Computed values

r2SCAN+rVV10 predicts that PbAl2HfO6 (space group Amm2) has a formation energy of -3.05 eV/atom. PBEsol predicts that Rb2Ga2As2O (space group C2/m) has a wavenumber of the lowest-lying optical phonon at the Brillouin zone centre (negative if imaginary) of 63.21 cm⁻¹, an absorption edge at α = 10 μm⁻¹ of 1.969 eV, a R at 589 nm of 31.82 %, a n(589 nm) of 3.432, an absorption index k at 589 nm of 0.703 and a n(193 nm) of 1.264.